Calculated properties

crystal; case; method; remark; base-10 logarithm of the uptake rate on Ru(0001) relative to SiOCH at 250 °C; base-10 logarithm of the uptake rate on Ru(0001) relative to SiOCH at 350 °C
bare Ru(0001) vs. methylated a-SiO2 as a SiOCH model (2.8 nm⁻² Si-CH3, 1.4 nm⁻² OH); "initial uptake of bis(ethylcyclopentadienyl)ruthenium after the inhibitor thiophene (100 Pa; a layer with a one-molecule gap in each cell wherever it stays), precursor partial pressure 10 Pa"; transition-state theory on optB88-vdW//r2SCAN+rVV10 (no better than guessing on published processes); "r2SCAN+rVV10 missed its lab check on sticking probabilities; first steps on ideal surfaces, not a film's selectivity; one patch of a glass that a learned potential made; the slab may have a lower form; this approach missed its lab check on selectivity; uptake on Ru(0001) may be too high; uptake on SiOCH may be too high"; 14.2; 11.2